Calculated properties

| crystal | space group | method | incompressibility [GPa] |
|---|---|---|---|
| cubic Ag32NbY31 | No. 229 | DFT-LDA | 85 |
| orthorhombic Al5Co6Mn | No. 65 | r2SCAN meta-GGA | 179 |
| orthorhombic CaCdF8NaY | No. 47 | r2SCAN meta-GGA | 89 |
| Y7Cu16TiO32 | P1 | r2SCAN+U | 175 |
| monoclinic Ge3Se4 | No. 12 | r2SCAN+rVV10 | 56 |
| BiInO3 | Pna21 | r2SCAN meta-GGA | 103 |
| triclinic Ba24CrO36Zr5 | No. 2 | r2SCAN meta-GGA | 83 |
| orthorhombic B3LaMgO7 | No. 67 | r2SCAN meta-GGA | 198 |
| orthorhombic AsRhTb | No. 62 | r2SCAN meta-GGA | 137 |
| Y11Rh4In9 | Cmmm | r2SCAN meta-GGA | 72 |
| triclinic NbPb15Te24 | No. 1 | r2SCAN+rVV10 | 31 |
| tetragonal Ge16Ni47P | No. 139 | r2SCAN meta-GGA | 210 |
| hexagonal C3Hf4Pb | No. 194 | r2SCAN+rVV10 | 181 |
| hexagonal N2SiY3 | No. 194 | r2SCAN meta-GGA | 127 |
| monoclinic Bi3LaSe6 | No. 11 | r2SCAN+rVV10 | 45 |
| monoclinic Ag13Zn2 | No. 12 | r2SCAN+rVV10 | 114 |
| tetragonal PSrTc | No. 129 | r2SCAN+rVV10 | 39 |
| SrEr2Se4 | P2/m | r2SCAN+rVV10 | 47 |
| Li2AgSn | F-43m | r2SCAN meta-GGA | 52 |
| antiperovskite AlCNd3 | - | r2SCAN meta-GGA | 67 |
| orthorhombic platinum silicide | - | r2SCAN meta-GGA | 188 |
| C22F14 | C2/m | r2SCAN+rVV10 | 19 |
| triclinic O22Ti13 | No. 2 | r2SCAN meta-GGA | 201 |
| orthorhombic Al2AuTh | No. 63 | r2SCAN meta-GGA | 113 |